compound  symmetry  system  theory  remark  result
YAgTe2  P-421m  -1% uniaxial strain along [110]  GGA-PBEsol  doubtful  mean electronic relative permittivity 12.20; long-wavelength refractive index (mean over directions) 3.493
ZnCr₂O₄  I4₁/amd  (001) biaxial strain, ε = +2.25%  GGA-PBE  -  net moment 0.00 μB/atom
Hf₃N₄  Fd3̄m  -  GGA-PBEsol  doubtful  lattice constant a 8.984 Å
Al₅N₃P₂  R3̄m  -  LDA  -  energy of formation -0.78 eV/atom
face-centered cubic Ta  -  -  LDA  -  density of states within about 0.2 eV of the Fermi level 1.181 states/eV per atom; mean Fermi velocity 5.952 10⁵ m/s
CoNi₆Cu  P4/mmm  under uniaxial strain of +1.6% in the [001] direction  MACE-MPA-0 (machine-learned potential)  -  volume 11.1 Å³/atom
Tl₂FBr  P4/mmm  -  GGA-PBEsol  without LO-TO splitting  top optical phonon 94 cm-1
CaMg₂Sb₂  P3̄m1  +2.4% [11̄00] uniaxial strain, lateral dimensions fixed  GW (G0W0@PBE)  -  calculated band gap 1.40 eV